HSE06 predicts that substitutional O on the As site in zinc-blende boron monoarsenide has a distance from the O atom to its nearest neighbour, B (charge +1) of 1.47 Å, a displacement of the O atom from the lattice site (charge +1) of 0.57 Å, a distance from the O atom to its nearest neighbour, B (charge 0) of 1.44 Å, a displacement of the O atom from the lattice site (charge 0) of 0.64 Å, a distance from the O atom to its nearest neighbour, B (charge -1) of 1.41 Å and a displacement of the O atom from the lattice site (charge -1) of 0.77 Å.
HSE06 predicts that O on B's site beside Cl on N's site in free-standing monolayer h-BN (remark: the same atoms are lower as another defect; such sites, shapes and spins missed their lab check) has a distance from the O atom to its nearest neighbour, B (charge 0) of 1.46 Å, a Bader charge of the O atom (charge 0) of -0.96 e, a distance from the Cl atom to its nearest neighbour, B (charge 0) of 1.78 Å, a Bader charge of the Cl atom (charge 0) of -0.73 e, a net spin moment (charge -1) of 0.0 μB and a distance from the O atom to its nearest neighbour, B (charge -1) of 1.42 Å.